DFT results

A neutral native antimony interstitial (Sb<sub>i</sub>) in Ba<sub>2</sub>MgSbO<sub>6</sub> (space group Fm-3m) (30-atom host supercell, chemical potentials taken from the elemental phases) was studied in HSE06 hybrid DFT (remark: doubtful: it includes the strain energy of another functional's geometry), where its formation energy equals -2.21 eV.

Within HSEsol, silicon replacing germanium (Si<sub>Ge</sub>) in YPt<sub>2</sub>Ge (space group Pnma) (substituted fraction x = 1/8) is found to have an electronic density of states near the Fermi level (within about 0.4 eV) of 0.283 states/eV per atom.

YAu<sub>5</sub> (space group F-43m) was studied in TM, where its electronic density of states near the Fermi level (within about 0.4 eV) equals 0.488 states/eV per atom.

Zn substituting for Al in a sheet of AlCl3 (1 in 8) was studied in r2SCAN meta-GGA, where its total magnetic moment per cell equals 1 μ_B and its largest local spin magnetic moment μ<sub>spin</sub> equals 0.094 μ_B.